Simulation summary

| Formula | Case | Method | Remark | Result |
|---|---|---|---|---|
| gas-phase protolysis Ru(C2H5)Cp(CO)2 + CH3CH(CH3)OH → Ru(CH3CH(CH3)O)Cp(CO)2 + C2H6 | - | transition-state theory with Eckart tunneling on ωB97M-V//ωB97X-D3(BJ) | this method missed its lab check on rates | log10 of the bimolecular rate constant in cm³/(molecule·s) at 100 °C (high-pressure limit) -45.5; log10 of the bimolecular rate constant in cm³/(molecule·s) at 200 °C (high-pressure limit) -39.3; log10 of the bimolecular rate constant in cm³/(molecule·s) at 300 °C (high-pressure limit) -35.2; log10 of the bimolecular rate constant in cm³/(molecule·s) at 400 °C (high-pressure limit) -32.4 |
| 4H-polytype SiC, (0001) surface with bilayer steps, remaining dangling bonds terminated by H | reaction CH3* → CH2* + H* (decomposition of an adsorbed fragment; the group's H moves to a surface C atom that is two bonds from its site) at two neighbouring atoms of a step's edge (C-CH3 and bare C), 2.62 nm² surface cell | HSE06-D3(BJ)//r²SCAN+rVV10 | r2SCAN+rVV10 missed its lab check on barriers | forward reaction barrier, E_a,fwd 1.35 eV; reverse reaction barrier 1.62 eV |
| gaseous MgO | name: magnesium monoxide | B2GP-PLYP-D3(BJ)//ωB97X-D3(BJ) | not checked against measurements; not a one-electron transition, so may not be a spectrum's first strong band | vertical first electron affinity 1.34 eV |
| solid Zr(C16H34N2O2)2 (C16H34N2O2 has SMILES CN(CCN(C)CC([O-])C(C)(C)C)CC([O-])C(C)(C)C) | molecular solid, space group P-1, 2 f.u. per primitive cell, ordered approximation to the disordered crystal | r²SCAN+rVV10//rev-vdW-DF2 | the same calculation in rev-vdW-DF2 missed its lab check on differences between like compounds | electronic sublimation energy (no vibrational corrections) 170.6 kJ mol⁻¹; Δ_subH at 298 K (approximated by static Δ_subE − 2RT) 165.6 kJ mol⁻¹ |